Computed values

Within r²SCAN, Al (aluminum) (space group Fm-3m) (tensile loading in the [110] direction, uniaxial stress state) is found to have a length of the most stretched Al–Al bond at 12.5% tensile strain of 3.173 Å, a length of the most stretched Al–Al bond at 15% tensile strain of 3.243 Å and a length of the most stretched Al–Al bond at 17.5% tensile strain of 3.314 Å.